Simulation summary

r2SCAN+rVV10 predicts that a top Zn atom (originally bonded to 3 O) carrying 2 Me2amd (the surface has 2 H on its O atoms; Me2amd = N,N'-dimethylacetamidinate) on bare (10-10) surface of wurtzite ZnO (surface unit cell of 1.34 nm²) (remark: a state may be metastable; crowded by its periodic images) has a Bader net atomic charge (NAC) of Zn of 1.25 e, a total Bader charge of the ligands of -1.08 e, an outward shift of the Zn atom of 1.68 Å, a shortest bond distance from the Zn atom to the surface of 2.01 Å and a remaining surface coordination of the Zn atom, ligands excluded of 2.

r²SCAN predicts that the Zn_Pb defect in tetragonal PbTiO3 has a net atomic charge of Zn from Bader analysis, defect charge state 0 of 1.34 e.

r²SCAN predicts that the Zn_Al defect in ordered In0.125Al0.875N in Cm (alloy with ordered site occupancy, 4b crystallographic site with 4 adjacent nitrogen atoms, 1.90 Å away on average) has a net atomic charge of Zn from Bader analysis, defect charge state -1 of 1.09 e.

r²SCAN predicts that the Zn_Ce defect in fluorite CeO2 has a net atomic charge of Zn from Bader analysis, defect charge state +4 of 1.40 e, a net atomic charge of Zn from Bader analysis, defect charge state +3 of 1.40 e, a net atomic charge of Zn from Bader analysis, defect charge state +2 of 1.41 e, a net atomic charge of Zn from Bader analysis, defect charge state +1 of 1.39 e, a net atomic charge of Zn from Bader analysis, defect charge state 0 of 1.39 e and a net atomic charge of Zn from Bader analysis, defect charge state -2 of 1.38 e.

r²SCAN predicts that the Zn_Hf defect in hafnon (HfSiO4) has a net atomic charge of Zn from Bader analysis, defect charge state 0 of 1.46 e and a net atomic charge of Zn from Bader analysis, defect charge state -2 of 1.47 e.

r²SCAN predicts that interstitial Zn in wurtzite InN in P63mc has a net atomic charge of Zn from Bader analysis, defect charge state +2 of 0.95 e.

r²SCAN gives Zn on Ge's site in α-quartz GeO2 in P3121 (remark: this charge state isn't settled) a net atomic charge of Zn from Bader analysis, defect charge state +4 of 1.40 e, a net atomic charge of Zn from Bader analysis, defect charge state +3 of 1.36 e, a net atomic charge of Zn from Bader analysis, defect charge state +2 of 1.35 e and a net atomic charge of Zn from Bader analysis, defect charge state 0 of 1.51 e.

r²SCAN gives the Zn_i defect in ordered Hf0.5Zr0.5O2 in P21 (chemically ordered alloy) (remark: this charge state isn't settled) a net atomic charge of Zn from Bader analysis, defect charge state -1 of 0.28 e and a net atomic charge of Zn from Bader analysis, defect charge state -2 of -0.03 e.

r2SCAN+rVV10 gives the Zn_As defect in As2Se3 in C2/m (4i site, CN = 6 (Se), mean d = 2.68 Å) a net atomic charge of Zn from Bader analysis, defect charge state -1 of 0.82 e.

r²SCAN predicts that the Zn_Al defect in α-AlF3 has a net atomic charge of Zn from Bader analysis, defect charge state -1 of 1.57 e.